First-principles data

## TaWNb2P4 in Fmm2
MS0 results
formation energy per atom: -0.77 eV atom⁻¹

## NbIr in P4/mmm
DFT-LDA results
wavenumber of the lowest-lying optical phonon at the Brillouin zone centre (negative if imaginary): 153.5 1/cm